Computed values

Compound & System & Method & Remark & Activation barrier from the separately adsorbed reactants [eV] \\
\hline
the reaction Rh(acac)(cod)* + O* → Rh(CH3C(O)CHC(CH2)O)(cod)* + OH* on Rh(100) & acac: acetylacetonate, cod: 1,5-cyclooctadiene & optB88-vdW//rev-vdW-DF2 & the same calculation in rev-vdW-DF2 missed its lab check & 1.01 \\
elementary step cyclo[CH(O)CHCHCHCH]* + O* -> cyclo[CCHCH(O)CHCH]* + OH* on the Ir(100) surface & - & RPBE//rev-vdW-DF2 & the barrier may be too low, as DFT didn't follow the whole path & 1.20 \\